SrN2 in I4/mmm, neutral N vacancy, 24-atom cell, N-rich by PBEsol (remark: doubtful: it includes the strain energy of another functional's geometry) -> E_form 1.1 eV
ZnSnPAs in R3m, rhombohedral by PET-OMAD-S (machine-learned potential) -> ΔHf -0.1 eV atom⁻¹
ZrTaB4 in P6/mmm by PBE -> N(E) within ~0.4 eV of EF 0.233 states/eV per atom
CoCrSi₂ in P2₁, monoclinic, (001) slab, 13.7 Å film by PBE -> avg. NN distance rNN 2.321 Å, film thickness measured between the outermost atomic centers 12.53 Å, closest atom–atom distance 2.258 Å
Sc₃In₂N₅ in C2/m, monoclinic, (100) slab, 14.0 Å film by PET-OMat-S+D3(BJ) (machine-learned potential) -> specific surface energy 3.2 J/m²
Au, thin film exposing the (311) face, about 9 Å thick, with Ag for the outermost Au by rev-vdW-DF2 -> N(E) within ~0.2 eV of EF 0.320 states/eV per atom
In₆AlBN₂P₆ in Imm2, orthorhombic by PET-OMAD-S (machine-learned potential) -> K0 85 GPa
SnSi₃ in R3m, rhombohedral, under +3% of biaxial strain in the (0001) plane ({111} on the underlying cubic axes) by PBEsol -> unit-cell parameter a 4.156 Å, c lattice constant 19.59 Å